Q: What does PBEsol give for In3Ga2AlSb6 (No. 156)?
A: The computed VBM–CBM gap is 0.0 eV.